| Formula | Space group | System | Theory | Remark | Result |
|---|---|---|---|---|---|
| BaMoF6 | R-3, No. 148 | - | DFT (r2SCAN) | - | cell length a 6.468 Å; length of lattice vector c 15.57 Å |
| CuMoO4-III | - | Hf substitutional on Cu (HfCu), site fraction 1/4 | WC | not the ground state; doubtful: it includes the strain energy of another functional's geometry | substitutional energy -9.34 eV |
| Cu2Ge3O8 | C2/m, No. 12 | - | r2SCAN+D3(BJ)-ATM | not the ground state | V/N 10.2 Å^3/atom |
| La2Pd4GeAs3 | P-4m2, No. 115 | neutral interstitial As (As(i)), supercell size: 30 atoms, reference: pure elements | DFT (PBEsol) | - | E_form 2.43 eV |
| Ti4Ru5Al | P4/mmm | (101) surface, 11.9 Å film | hybrid DFT (HSE06) | - | work function Φ 3.47 eV |
| NaLi2AgIn2Ga2S8 | C2 | - | optB88-vdW | - | V/N 23.6 Å^3/atom |
| kagome-staircase Ni3V2O8 | - | Nb substitutional on vanadium (Nb(V)), site fraction 1/4 | DFT (PBEsol) | - | net magnetic moment of the simulation cell (spin only) 12 μ_B; highest spin magnetic moment among all atomic sites 1.501 μ_B |
| β-Y2Si2O7 | - | Mo substitutional on Si (MoSi), site fraction 1/6 | OFR2 | - | net magnetic moment of the simulation cell (spin only) 2 μ_B; highest spin magnetic moment among all atomic sites 1.524 μ_B |
| Sc3RhCo2Ge3(0 1 0) slab | Amm2, No. 38 | 16.6 Å slab | hybrid DFT (HSE06) | - | work function Φ 3.44 eV |
| Mn2Cr3AlSe8 | R-3m, No. 166 | - | hybrid DFT (HSE06) | - | net magnetic moment μ 1.36 μ_B/atom |
| NiAuSnSb(11-20) slab | P3m1, No. 156 | 10.3 Å slab | optB86b-vdW | - | electronic DOS in a window of about ±0.2 eV centered on the Fermi energy 0.536 states/eV per atom |
| AlSiO3 | - | (10-10) thin film, ~8 Å thick, indexed on the ordered crystal's axes, outermost O replaced by S | hybrid DFT (HSE06) | - | valence band maximum below the vacuum level 6.39 eV |